- InP, N_P-O_P associate, charge 0, spin 1/2, about Cs symmetry, nucleus: P with 4 In at 2.55 to 2.63 Å, 2.63 Å from the atom with the most spin, mean of 2 alike: r²SCAN on HSE06 geometries (remark: the isotropic part lacks core polarization) isotropic ³¹P hyperfine coupling a 169 MHz, axial ³¹P hyperfine coupling b (A∥ = a + 2b) 20.8 MHz
- GaP, S_P-V_Ga associate, charge 0, spin 1, about C3v symmetry, nucleus: P with 3 Ga at 2.34 to 2.36 Å, with the most spin, mean of 3 alike: PBEsol on HSE06 geometries (remark: the isotropic part lacks core polarization; in a test radical the isotropic part was over 25% off the all-electron value) isotropic ³¹P hyperfine coupling a 190 MHz, axial ³¹P hyperfine coupling b (A∥ = a + 2b) 58.4 MHz